Calculated properties

With PBEsol, we obtain for a neutral Br vacancy defect (Vac(Br)) (4-fold site) in Rb₂NaScBr₆ (No. 87) (calculated in a cell of 30 atoms) a total magnetization of the cell of 1 μB and a highest spin moment of any atom of 0.358 μB. Calculations on Br substituting for Se (site 4 of 4) in Zr3S2Se4 (P3m1) (1 in 16) with rVV10 (remark: doubtful) yield a total magnetization of the cell of 0.266 μB and a highest spin moment of any atom of 0.039 μB. Calculations on Se substituting for P (Se(P)) (next to 1 Al and 3 Ga) in Ga₄AlP₂Sb₃ (No. 8) (sublattice concentration 1/6) with r²SCAN (remark: doubtful) yield a total magnetization of the cell of 0.375 μB and a highest spin moment of any atom of 0.035 μB. Calculations on Fe substituting for Ru (Fe(Ru)) in Sr₃CoRuO₆ (No. 167) (sublattice concentration 1/4) with r²SCAN yield a total magnetization of the cell of 20 μB and a highest spin moment of any atom of 2.683 μB. With r2SCAN+rVV10, we obtain for N substituting for O (N(O)) in Sr₂ScRuO₆ (No. 148) (sublattice concentration 1/18) (remark: not the ground state) a total magnetization of the cell of 6 μB and a highest spin moment of any atom of 1.742 μB. Calculations on Ru substituting for Bi (Ru(Bi)) in SrBi₂O₆ (No. 162) (x_Ru = 12.5%) with r²SCAN yield a total magnetization of the cell of 3 μB and a highest spin moment of any atom of 1.673 μB. With rVV10, we obtain for Mn substituting for Cr (Mn(Cr)) in CrF₅ (No. 57) (sublattice concentration 1/4) a total magnetization of the cell of 5 μB and a highest spin moment of any atom of 1.846 μB. With PBEsol, we obtain for Ge substituting for vanadium (Ge(V)) in ScVO₄ (No. 15) (sublattice concentration 1/4) (remark: doubtful: the moment doesn't fit the electron count, so bands are partly filled on this k-mesh) a total magnetization of the cell of 0.852 μB and a highest spin moment of any atom of 0.094 μB. Calculations on a neutral Mg vacancy defect (Vac(Mg)) (site 2 of 2) in MgZnO₂ (No. 113) (calculated in a cell of 32 atoms) with PBEsol yield a total magnetization of the cell of 1.983 μB and a highest spin moment of any atom of 0.382 μB. Calculations on As substituting for S (As(S)) in Th₂N₂S (No. 164) (sublattice concentration 1/6) with PBEsol (remark: doubtful) yield a total magnetization of the cell of 0.476 μB and a highest spin moment of any atom of 0.160 μB. Calculations on neutral N in an interstitial position (Nᵢ) in Li₂HfF₆ (No. 162) (calculated in a cell of 27 atoms) with r²SCAN (remark: doubtful: a missing or small moment may come from starting with too little spin, or none) yield a total magnetization of the cell of 1 μB and a highest spin moment of any atom of 0.510 μB. Calculations on Sn substituting for P (Sn(P)) (site 2 of 2) in Al₇P₄As₃ (No. 5) (sublattice concentration 1/8) with LMBJ yield a total magnetization of the cell of 1 μB and a highest spin moment of any atom of 0.261 μB.